Simulation summary

VCr2 [Fd-3m, no. 227]
functional: WC
atomic volume: 12.2 Å3/atom

trigonal Se, +0.8% (11-20) biaxial strain
functional: MACE-MPA-0+D3(BJ) (machine-learned potential)
elastic strain energy: 0.410 meV/atom
⟨σ∥⟩ (tension positive): 0.284 GPa

ScTe [P63/mmc, no. 194], +1.6% biaxial (0001) strain at constant perpendicular cell length
functional: PET-OMat-S (machine-learned potential)
remark: without LO-TO splitting
highest Γ-point phonon frequency: 199 1/cm

Na3Ir3Se5S [Cm, no. 8]
functional: r2SCAN
max. Γ phonon freq. (computed cell): 301.2 1/cm
mixing energy relative to NaIrS2 and NaIrSe2 in the R-3m structure: 5.739 meV/atom

Mn3CuN [P-4m2, no. 115]
functional: HSE06
DOS near EF (about ±0.4 eV): 0.313 states/eV per atom
largest local spin magnetic moment μ_spin: 3.838 μ_B
experimental value: Mn3CuN (tetragonal, P4/mmm): ordered moment 2.85 μB (for Mn, Mn I and II sites, approximate)

Sr4CaO5 [I4/m, no. 87]
functional: HSEsol+SOC
hole conductivity effective mass (directional harmonic mean): 0.867 m₀

LiMgSeCl [R3m, no. 160]
functional: rSCAN
remark: doubtful: it includes the strain energy of another functional's geometry
ΔHf: -1.71 eV per atom

Ge2Sn3S7Se3 [P3m1, no. 156], in the Ti2Sn3S7Se3 lattice
functional: r2SCAN+D3(BJ)
remark: without LO-TO splitting
highest Γ-point phonon frequency: 372 1/cm

Cu5Al [F-43m, no. 216]
functional: HSE06
DOS near EF (about ±0.2 eV): 0.363 states/eV per atom

Sc4CS3 [I4/mmm, no. 139]
functional: r2SCAN
atomic volume: 16.6 Å3/atom

B2PAs [P-4m2, no. 115]
functional: HSE06
atomic volume: 12.5 Å3/atom

Cd3ZnTe3S [Pmm2, no. 25], -2% [001] uniaxial strain
functional: HSE06
calculated VBM–CBM gap: 1.32 eV